HSE predicts that Cs2PtCl2Br2 (Pmm2) has a formation energy of -1.47 eV/atom. GGA-PBEsol gives BaAuZn2Ge (I4mm) a density of states within about 0.4 eV of the Fermi level of 0.383 states/eV per atom. vdW-DF-C09 predicts that Sr2SeBr2 (R-3m, no. 166) has a lowest optical phonon at the zone centre (negative if imaginary) of 59.00 cm⁻¹. r²SCAN predicts that a S_F center in a sheet of uranium difluoride dioxide (substituted fraction x = 1/14) (remark: doubtful: the result may have an error that comes from the set-up or the analysis) has an electron affinity of 7.65 eV. HSE12s predicts that Na2TiO3 (C2/c) has a calculated smallest direct gap of 5.885 eV. r²SCAN predicts that InSb5Te9 (P3m1, no. 156) (remark: doubtful: it includes the strain energy of another functional's geometry) has a formation energy of -0.17 eV/atom. r²SCAN gives intermetallic Sr2Ca2Zn3 (R-3m, no. 166) a formation energy of -0.14 eV/atom. GGA-PBEsol gives indium gallium nitride (In3Ga2N5) (R3m, no. 160) a bulk modulus of 150 GPa. r2SCAN+SOC predicts that a B_i⁰ center in yttrium palladium gold boride (YPd3AuB) (P-31m, no. 162) (36-atom simulation cell, with respect to the elemental phases) (remark: doubtful: it includes the strain energy of another functional's geometry) has a formation energy of 1.76 eV. r²SCAN gives a Lu_Hf center (site 2 of 2) in trihafnium tetranitride (C2/m, no. 12) (substituted fraction x = 1/12) (remark: doubtful: the moment doesn't fit the electron count, so bands are partly filled on this k-mesh) a net spin moment of the cell of 0.624 μB and a largest spin moment on one atom of 0.073 μB. r2SCAN+D3(BJ) gives Mo3W2S6Se4 (Cm, no. 8) a lattice constant a of 15.79 Å, a lattice constant b of 3.223 Å, a lattice constant c of 11.21 Å, a density of 6.781 g/cm³, a mean distance to the nearest neighbour of 2.431 Å and a β of the conventional cell of 92.08 °. MS-B86bl predicts that a (010) slab of intermetallic Ta5Ru (~14 Å thick ({110} of the parent cubic lattice), outermost Ta replaced by Hf) has a work function of 4.43 eV. r²SCAN gives a 2D form of manganese cobalt oxide (Mn2CoO6) (P-31m, no. 162) (1-layer-thick film) an ionization energy of 8.53 eV. BLYP gives a Sc_Zr center in intermetallic ZrNbW4 (F-43m, no. 216) (substituted fraction x = 1/4) a density of states within about 0.4 eV of the Fermi level of 0.573 states/eV per atom. GGA-PBEsol gives TaNbPd10Ag4 (Cmmm) a volume of 15.3 Å³/atom. HISS predicts that the (100) facet of silver zinc gallium sulfide (AgZn2GaS4) (I-42m, no. 121) (t_film = 8.2 Å) has a calculated smallest direct gap of 3.105 eV. HSE gives Al substituting for Co (site 1 of 2) in Co3NiSi8 (P4/mmm) (1 in 12) a density of states within about 0.4 eV of the Fermi level of 0.158 states/eV per atom. GGA-PBEsol predicts that a Sn_Ti center (site 3 of 3) in titanium gallium nitride (Ti5Ga2N3) (R-3m, no. 166) (Sn doping level: 5%) has a density of states within about 0.4 eV of the Fermi level of 0.453 states/eV per atom. HSE03 gives the (11-20) facet of magnesium mercury zinc selenide (Mg2HgZn2Se5) (R3m, no. 160) (t_film = 4.1 Å) a calculated band gap of 2.84 eV. HSE gives a neutral Ba vacancy in BaCaMg (I4mm) (27-atom cell, from the pure elements) (remark: doubtful: it includes the strain energy of another functional's geometry) a formation energy of 1.27 eV. HISS gives dicobalt germanide (Pnma, no. 62) a net magnetic moment of 0.97 μB/atom. r²SCAN predicts that a (001)-oriented intermetallic LaSn surface (Cmcm, no. 63) (t_film = 6.6 Å) has a surface energy of 0.86 J/m2. GGA-PBEsol predicts that a W_Mo⁰ center (site 4 of 4) in intermetallic TaW5Mo3 (P-1, no. 2) (36-atom simulation cell, with respect to the elemental phases) has a formation energy of 0.03 eV. r²SCAN predicts that the (001) facet of hafnium vanadium carbide (Hf2VC3) (I4/mmm, no. 139) (t_film = 13.3 Å) has a surface energy of 1.63 J/m2.